At the DFT-PBEsol level, a (0 1 0) slab of AlGa2InP4 (Cm) (slab thickness = 3.9 Å) shows a mean distance to the nearest neighbour of 2.314 Å, a distance between the film's outermost nuclei of 2.682 Å and a shortest distance between two atoms of 2.282 Å. According to HSEsol, a neutral missing oxygen atom (next to 1 Fe, 1 Li and 1 V) in V2FeMnLi2O8 (C2/m) (42-atom simulation cell) has a calculated widest gap near the Fermi level of 1.653 eV, a calculated gap between filled and empty levels of 1.653 eV, a net spin moment of the cell of 27 μB and a largest spin moment on one atom of 4.050 μB.